Simulation summary

Crystal	Space group	Case	Theory	Remark	Result
Pb9Cd3Se4S2Te6	C2/m	-	DFT (r2SCAN)	-	mh* (harmonic average over directions) 0.320 m_0; ΔE_mix vs. R-3m Pb3CdSe2Te2 and R-3m Pb3CdS2Te2 1.732 meV/atom
ordered AlTe0.5Se0.5	-	2D form	DFT (r2SCAN)	doubtful	ionization potential (IP) 5.59 eV